Computed values

Task: estimate the r²SCAN+rVV10 result for Rb$_3$Ge$_2$Cl$_7$ (space group I4/mmm, no. 139).
Answer: volume 30 Å³/atom

Task: estimate the r²SCAN+rVV10 result for Ga$_2$CdBr$_2$Cl$_6$ (space group P$\bar{3}$, no. 147).
Answer: volume 29 Å³/atom

Task: estimate the r²SCAN result for MnPd6Te (space group P4/mmm).
Answer: volume 16 Å³/atom

Q: What does r²SCAN+rVV10 give for BiTlLi$_2$Br$_6$ (space group R$\bar{3}$, no. 148)?
A: The volume is 33 Å³/atom.

Q: What does r²SCAN+rVV10 give for SrCuAgSb2 (space group I-4m2)?
A: The volume is 25 Å³/atom.

Task: estimate the r²SCAN+rVV10 result for TlAgTe3 (space group C2/c).
Answer: volume 32 Å³/atom

Q: What does r²SCAN give for ordered TaW$_{0.5}$Mo$_{1.5}$ (space group Cmmm, no. 65)?
A: The volume is 16 Å³/atom.

Q: What does r²SCAN give for PdSiF6 (space group R-3)?
A: The volume is 12 Å³/atom.